Task: estimate the PBE0-D3(BJ)/SMD//B3LYP-D4 result for H2PO4⁻-mediated cleavage of the Si-O bond of SiF3-OH in water (3 further explicit waters, etchant at 1 mol/L, associative path) (remark: this method missed its lab check; in ωB97M-V/SMD it lies below a neighboring minimum, so is no barrier from that side).
Answer: free energy of the hydrogen-transfer transition state TS2 with respect to the isolated reactants at 25 °C 2.8 kJ/mol

Q: What does r2SCAN give for the Ga_{Al}–La_{Al} complex in sapphire (Al2O3) (charge 0) (remark: such values missed their lab check)?
A: The initial-state O 1s ΔBE referenced to the defect-free host (1 atom, distance to defect center 3.0 Å, algebraic minimum over 2 nonequivalent sites at that distance) is -0.40 eV, the initial-state O 1s core-level binding energy shift relative to the pristine crystal for an atom 3.0 Å from the defect center (higher value of 2 inequivalent site types at that distance) is 0.20 eV, the O 1s initial-state CLS (binding-energy scale, perfect-crystal reference) of one atom at a distance of 3.4 Å from the defect centre is -0.11 eV, the O 1s initial-state CLS (binding-energy scale, perfect-crystal reference) of one atom at a distance of 3.7 Å from the defect centre is 0.32 eV, the O 1s initial-state CLS (binding-energy scale, perfect-crystal reference) of one atom at a distance of 3.8 Å from the defect centre is -0.39 eV and the initial-state O 1s ΔBE referenced to the defect-free host (1 atom, distance to defect center 3.9 Å, algebraic minimum over 2 nonequivalent sites at that distance) is -0.32 eV.

Task: estimate the HSE06 on r²SCAN geometries result for an O atom (bonded to 2 In and 2 Ga; 3.61 Å from the defect) at an O vacancy (charge 0; the missing O was bonded to 2 In and 2 Ga; nearest metals In at 1.8 Å, Ga at 1.8 Å, In at 2.1 Å, Ga at 2.3 Å and Ga at 3.7 Å) in amorphous InGaO_x (In/Ga = 2/1) (remark: such values missed their lab check; a learned potential made the glass; the sign means little, as η is near 1).
Answer: oxygen-17 quadrupolar coupling C_Q 3.96 MHz

Q: What does rev-vdW-DF2 give for the reaction Ru(C2H5)Cp(CO)2* → Ru(CH3CH)Cp(CO)2* + H* on Ru(10-15) precovered with 8.9 O per nm² (1.69 nm² cell) (remark: the layer has a lower arrangement that the search missed; the layer rearranges into a higher form than its reference, and a lower one may exist; the search may have missed a lower arrangement of the layer)?
A: The C–H distance in the transition state, breaking bond is 1.49 Å, the TS imaginary mode frequency with a frozen slab (absolute value) is 698 cm⁻¹, the net Bader charge on the adsorbate in the activated complex is 0.31 e and the zero-point vibrational energy correction to the forward reaction barrier is -0.13 eV.

Q: What does rev-vdW-DF2 on r²SCAN+rVV10 geometries give for one Cl2 molecule in vitreous GeSe2 (at one cell's lowest site, centred 2.97 Å from the nearest atom of the undisturbed glass, closest contact Cl to Se 2.90 Å) (remark: not checked against measurements; a learned potential made the glass; for the intact gas, which may also react with the glass)?
A: The E_sol (vs. free gas, < 0 if bound) is -0.41 eV.

Q: What does r²SCAN + Landauer transport give for Ni at the Σ19 (331)[1-10] symmetric-tilt GB of fcc Cu (substituting for Cu, 0.9 solute atoms per nm²) (remark: this method missed its lab check on pure metals' clean boundaries; the solute hardly binds there; the solute's site lies off the boundary plane; may not be converged)?
A: The solute-induced increase in specific grain boundary resistance is 0.008 fΩ m², the resistance–area product (RA) is 0.263 fΩ m², the ⟨R⟩, average electron reflection probability is 23.3 % and the Landauer G/A is 0.8866 ×10¹⁵ S/m².

Q: What does optB88-vdW//rev-vdW-DF2 give for the step in which adsorbed CHC(O)CCHO and adsorbed O react to give adsorbed CC(O)CCHO and adsorbed OH on Ir(100) (remark: not checked against measurements)?
A: The ΔE of reaction with adsorbates at infinite separation is 0.32 eV.

Task: estimate the PBE0-D3(BJ)//ωB97X-D3(BJ) result for the gas-phase ligand exchange AlH(CH3CH(CH3)O)(CH3) + BH3 → AlH2(CH3CH(CH3)O) + BH2CH3 (remark: not checked against measurements).
Answer: enthalpy change of the reaction at 298 K -11.4 kJ/mol

Task: estimate the BEEF-vdW on rev-vdW-DF2 geometries result for an ordered monolayer of the carboxylic acid C5H10O2 (R-COOH → RCOO* + ½ H2, R = butyl) on bare Pd(111) (5.09 molecules per nm², 1 per cell) (remark: not checked against measurements; r2SCAN+rVV10's magnetism here may be an artefact).
Answer: ΔE_rxn per molecule (vs uncoated surface + gas, negative if favourable) -0.14 eV and WF of the uncoated surface 5.48 eV

Q: What does HSE06-D3//r²SCAN+rVV10 give for InMe3 adsorbed on AlN(0001), with OH on three in four of the top Al atoms and H2O on the rest (coverage 1.00 per nm², intact) (remark: not checked against measurements; the slab has an unscreened polarization field; the surface is metastable, as it has a lower form; a bond of the surface opens)?
A: The E_ads (negative for stable adsorption) is -1.03 eV.

Q: What does r²SCAN+rVV10 give for a SnS-type SiGeSeTe monolayer with Si and Se on top and Ge and Te on the bottom (lowest form kept from a search in a 2×2 cell, on the polar form's lattice, space group P1) (remark: not checked against measurements; the gap closes away from the polar form, so it's sensitive to the k-mesh; only roughly relaxed, and may have returned to the polar or another known form)?
A: The energy referenced to the polar state is -154.00 meV per 4-atom cell.

Task: estimate the TASK result for an interstitial H atom near the interface of SiO2 with GaN(1-100) (2.1 Å into the amorphous SiO2 from interface 1, bonded to 1 O at charge +1, bonded to 1 Ga at charge -1) (remark: one site in one model; shallow levels aren't counted; its depth differs with its charge).
Answer: q(EF = E_VBM), GaN 1 e and stable charge state for the Fermi level at the GaN conduction band minimum -1 e

Q: What does r2SCAN give for an O atom (bonded to 2 In and 1 Ga; 3.23 Å from the defect) at an O vacancy (charge 0; the missing O was bonded to 3 In; nearest metals In at 1.8 Å, In at 2.0 Å, In at 2.5 Å, Zn at 3.4 Å and Ga at 3.5 Å) in amorphous 2:3:1 indium-gallium-zinc oxide (remark: not checked against measurements; a learned potential made the glass; with the core hole its sign may differ)?
A: The O 1s binding energy shift without final-state effects, relative to the O average in the defect-free film is -0.05 eV and the O 1s binding energy shift in the initial-state approximation, relative to the same atom without the defect is 0.12 eV.

Task: estimate the RPBE//r²SCAN+rVV10 result for the reaction O-W(NtBu)2(NMe2)* + H2S → O-W(NtBu)2(SH)* + HNMe2 (co-reactant's ligand exchange; following O-H* + W(NtBu)2(NMe2)2 → O-W(NtBu)2(NMe2)* + HNMe2; the grafted W is bonded to one O of the surface) on α-cristobalite SiO2(101) with a single-silanol surface concentration of 4.9 × 10¹⁴ cm⁻² (1.63 nm² cell) (remark: r2SCAN+rVV10 missed its lab check on barriers; a lower path may exist).
Answer: activation energy from the adsorbed state 1.31 eV, ΔE‡ relative to separated reactants 1.25 eV and reverse activation energy relative to the adsorbed products 1.06 eV

Task: estimate the rev-vdW-DF2 result for an ordered monolayer of the thiol C11H25NS (R-SH → RS* + H*, R = 11-aminoundecyl, H* on a surface anion) on clean monoclinic WO3(001) (3.69 molecules per nm², 2 per cell) (remark: protons moved, so the layer isn't quite the equation's product).
Answer: number of gauche defects in the tails 0 per cell, mean number of adsorbate–substrate bonds 1 per molecule and bond length ⟨r(S_mol–W_surf)⟩ 2.88 Å

Q: What does r²SCAN+rVV10 on r²SCAN geometries give for an extra Cd atom in amorphous InGaZnO4 (charge +2, mean over cells) (remark: not checked against measurements; a learned potential made the glass; a lower path may be missing; the glass settles at the lowest site, which raises the barrier)?
A: The barrier for 10 Å migration out of its deepest site is 2.31 eV.

Q: What does optB86b-vdW on r²SCAN geometries give for vacancy-mediated sodium diffusion in orthorhombic Mo2C [Pbcn] (on Mo's site, paired with a vacancy of Mo, axes a < c < b, rich limits set by the pure elements or spontaneous vacancies, ignoring other compounds) (remark: the same calculation in r2SCAN missed its lab check; diffusion in real samples may be far faster)?
A: The activation energy for diffusion including vacancy formation in the molybdenum-rich limit is 5.41 eV and the activation energy for diffusion including vacancy formation in the carbon-rich limit is 5.14 eV.

Task: estimate the harmonic transition-state theory on r²SCAN+rVV10//rev-vdW-DF2 result for the reaction SiFCH3* → CH3* + SiF* on Ni/Si-terminated NiSi(010) (axes b < a < c) (remark: the same calculation in rev-vdW-DF2 missed its lab check on barriers).
Answer: log10(kf/s⁻¹) at 200 °C 6.6, log10(kf/s⁻¹) at 300 °C 7.6, log10(kf/s⁻¹) at 400 °C 8.3 and log10 kb (s⁻¹ per site, unit coverages) at 300 °C 4.2

Task: estimate the PBEsol on r²SCAN geometries result for vacancy-mediated cadmium diffusion in cubic Ta [Im-3m] (on Ta's site, paired with a vacancy of Ta) (remark: not checked against measurements).
Answer: Em (3D) 0.93 eV, E_saddle,max (solute hops) − E_min (solute–vacancy pair) 0.71 eV and solute–vacancy binding energy (positive = attractive) 0.30 eV

Task: estimate the harmonic transition-state theory on rev-vdW-DF2 result for the reaction SiH3N(CH3)2* → SiH2N(CH3)2* + H* on Si-terminated tetragonal WSi2(112) precovered with 12.9 O per nm² (1.24 nm² cell) (remark: this method missed its lab check on clean surfaces' barriers; the surface itself rearranges; may include a further rebuilding of the surface; may be too fast, as any rise to the separated fragments isn't counted).
Answer: log10(kf/s⁻¹) at 200 °C -0.6, log10(kf/s⁻¹) at 300 °C 1.7 and log10(kf/s⁻¹) at 400 °C 3.4

Q: What does HSE06 on r²SCAN geometries give for an O atom (bonded to 2 Ga and 2 Zn; 3.64 Å from the defect) at interstitial H (charge -1; as a hydroxyl; nearest metals Zn at 2.4 Å, Zn at 2.5 Å, Zn at 2.6 Å, Zn at 2.6 Å and Ga at 3.2 Å) in amorphous Ga-Zn oxide (Ga:Zn = 1:2) (remark: such values missed their lab check; a learned potential made the glass; metals trap two of the electrons, and in HSE06 such forms are almost never as stable as charge +1; includes a lasting rearrangement of the glass)?
A: The oxygen-17 quadrupolar coupling C_Q is 3.28 MHz.

Q: What does HSE06 give for the W_{Hf}–Y_{Hf} complex in HfZrO4 [Pc] (polar orthorhombic phase, Hf and Zr in alternate (001) planes, charge 0, spin 1/2, about C1 symmetry, nucleus: Zr with 7 O at 2.03 to 2.27 Å, 3.49 Å from the atom with the most spin) (remark: hardly checked against measurements for such a metal; the isotropic part is numerically unsure by about 3 MHz; the isotropic part lacks core polarization)?
A: The zirconium-91 principal hyperfine coupling (smallest in magnitude) is -7.32 MHz, the ⁹¹Zr hyperfine interaction tensor eigenvalue of second-largest magnitude is -8.01 MHz and the zirconium-91 principal hyperfine coupling (largest in magnitude) is -8.67 MHz.

Q: What does ωB97M-V/SMD//B3LYP-D4 give for the aqueous cleavage of the Ga-Sb bond of GaCl2(H2O)-SbH2 (a cluster model of GaSb) by H3PO4 (3 further explicit waters, etchant at 1 mol/L, a path on which the metal first binds the new group) (remark: this method missed its lab check; the change with temperature is unreliable; the metal has fewer neighbors than in many solids, so may react far more easily than its film; the metal may hold too few waters; ωB97M-V's barriers on metals are below measured ones)?
A: The ΔG‡ at 80 °C (maximum rise in G from the reactants or any prior minimum) is 85.0 kJ/mol, the log10 of the Eyring rate constant per bond (s⁻¹) at 80 °C and 1 M etchant is 0.3, the ΔG‡ at 160 °C (maximum rise in G from the reactants or any prior minimum) is 100.9 kJ/mol and the log10 of the Eyring rate constant per bond (s⁻¹) at 160 °C and 1 M etchant is 0.8.

Task: estimate the HSE06 on r²SCAN geometries result for a Ga atom (bonded to 4 O; 3.92 Å from the defect) at interstitial H (charge +1; as a hydroxyl; nearest metals Ga at 2.3 Å, Ga at 2.4 Å, Ga at 2.6 Å, Ga at 3.3 Å and Ga at 3.3 Å) in amorphous GaZnO_x (Ga/Zn = 2/1) (remark: such values missed their lab check; a learned potential made the glass).
Answer: ⁷¹Ga QCC (C_Q) 19.5 MHz